| compound | symmetry | system | functional | remark | result |
|---|---|---|---|---|---|
| BiNiF6 | R-3 | - | r2SCAN+rVV10 | doubtful | near-E$_{F}$ spin polarization -25.31 % |
| La5P4As | - | (001) film, about 11 Å thick ({110} on the underlying cubic axes), with Nd for the outermost La | GGA-PBEsol | - | near-E$_{F}$ spin polarization 81.31 %; largest on-site spin moment 3.242 μB |
| IrLaO$_{4}$ | P2$_{1}$/c, #14 | ruthenium on the iridium site, substituted fraction x = 1/4 | HSE | - | near-E$_{F}$ spin polarization -92.03 %; net spin magnetisation per cell 5 μB; largest on-site spin moment 1.727 μB |
| Fe$_{2}$Ni$_{2}$PdPt(110) | P4/mmm, #123 | 11.1 Å thick | GGA-PBEsol | doubtful | near-E$_{F}$ spin polarization -64.81 % |